DFT results

[DFT (PBEsol)] single Co adatom on Si(111), with one CH3 on each top Si atom, no reaction with the surface (remark: the same calculation in r2SCAN+rVV10 missed its lab check; an atom lies within the surface): energy required to remove the adatom from the surface to vacuum as a free atom = 4.59 eV